Q: What does LC-ωPBE-D3(BJ)/SMD//B3LYP-D4 give for the cleavage of the Si–Ge bond by aqueous HF2⁻ in the Si(GeH3)2(OH)-GeH3 cluster model of SiGe (associative pathway, 3 additional explicit waters, etchant concentration 1 mol/L) (remark: this method missed its lab check; a structure keeps a stray imaginary mode)?
A: The relative free energy of the bond-cleaved second intermediate bearing a new group on its center (25 °C, sum of isolated reactants set to zero) is 59.3 kJ/mol.

Q: What does LC-ωPBE-D3(BJ)/SMD//B3LYP-D4 give for the aqueous-phase Ge–Ge cleavage reaction of GeH(GeH3)F-GeH3 (a cluster model for Ge) with F⁻ (associative pathway, 3 additional explicit waters, etchant concentration 1 mol/L) (remark: this method missed its lab check; a structure keeps a stray imaginary mode)?
A: The relative free energy of the bond-cleaved second intermediate bearing a new group on its center (25 °C, sum of isolated reactants set to zero) is 144.9 kJ/mol.

Q: What does LC-ωPBE-D3(BJ)/SMD//B3LYP-D4 give for the aqueous cleavage of the Si-N bond of SiH-NH at a corner of the cage Si4(NH)6, whose other corners bear H (a cluster model of silicon nitride) by acid hydrolysis with H3O⁺ (associative pathway, 3 additional explicit waters, etchant concentration 1 mol/L) (remark: this method missed its lab check; a structure keeps a stray imaginary mode)?
A: The ΔG of the second intermediate vs. separated reactants (adduct, 25 °C) is -31.2 kJ/mol.

Q: What does LC-ωPBE-D3(BJ)/SMD//B3LYP-D4 give for acid hydrolysis of the Si–N bond in the silicon nitride cluster model SiF3-NHSiH3 by H3O⁺ in aqueous solution (associative pathway, 3 additional explicit waters, etchant concentration 1 mol/L) (remark: this method missed its lab check; a structure keeps a stray imaginary mode; probably too high, as the hydronium must stay beside the bond)?
A: The ΔG of the second intermediate vs. separated reactants (adduct, 25 °C) is 2.6 kJ/mol.